{"formula": "Hf4CN3", "sg": "C2/m, No. 12", "case": "ordered C2/m structure with 38% unlike-atom pairs", "xc": "PET-OMAD-S (machine-learned potential)", "relative energy vs. the C2/m ordering with 46% heteroatomic pairs [meV/atom]": 4.935}